WC predicts that titanium gallium fluoride (TiGaF5) in C2/c has a calculated widest gap near the Fermi level of 1.758 eV and a calculated gap between filled and empty levels of 1.758 eV. DFT (LDA) predicts that a cadmium-on-thallium substitution (next to 2 At and 4 Br) in Tl4Br3At in Cmmm (1 of 16 replaced) (remark: doubtful: the moment doesn't fit the electron count, so bands are partly filled on this k-mesh) has a calculated widest gap near the Fermi level of 1.156 eV and a calculated gap between filled and empty levels of 0.000 eV. HSE06+D3(BJ) gives an indium-on-hafnium substitution (site 2 of 4) in Hf4SnS3Se7 in P3m1 (1 of 12 replaced) (remark: doubtful: a missing or small moment may come from starting with too little spin, or none) a calculated widest gap near the Fermi level of 1.004 eV, a calculated gap between filled and empty levels of 0.000 eV, a net spin moment of the cell of 0.002 μB and a largest spin moment on one atom of 0.002 μB. rVV10 gives scandium indium aluminum nitride (ScIn2AlN4) in P2/m a calculated widest gap near the Fermi level of 0.876 eV and a calculated gap between filled and empty levels of 0.876 eV.